Computed values

Within r²SCAN, Ti3CrRu8GaGe3 (#221) is found to have an incompressibility of 246 GPa.

Within r²SCAN, FrNiO2 (#64) is found to have a maximum local moment m_max of 1.68 Bohr magnetons, a spontaneous magnetization of 0.00 T and an E(lowest non-FM order) − E(FM) of -137 meV per magnetic atom.

Within r²SCAN+rVV10, Pd12Ag6Hg14Cd15S10 (#115) is found to have a total magnetic moment per atom of 0.0 μB per atom.

hexagonal yttrium(III) hydroxide was studied in r²SCAN+rVV10, where its formation energy from the elements equals -2.2 eV atom⁻¹. Experimentally, it has a formation enthalpy of -337.6 kcal/mol (298 K).